Simulation summary

TASK run on regular Si–Si bond with 2 extra H near the interface of SiO2 on Si0.75Ge0.25(001) strained to the silicon lattice, 1.6 Å from interface 1 on the Si0.75Ge0.25 side (remark: one site in one model; one charge is only metastable; the defect moves or rebonds away from this site; its depth differs with its charge; the same calculation in HSE06 missed its lab check) finished: thermodynamic charge transition level ε(+2/+1) referenced to the Si0.75Ge0.25 valence band maximum = -1.24 eV